DFT results

Within HSE06 hybrid DFT, Cl on Se's site next to a vacancy of Se in 2H-WSe2 [P63/mmc] (2H polytype, at the measured lattice, charge 0, C1 symmetry, local vibrational mode: the only one) (remark: may lie within the host's longitudinal optical band) is found to have a harmonic wavenumber ν̃ of 327 1/cm.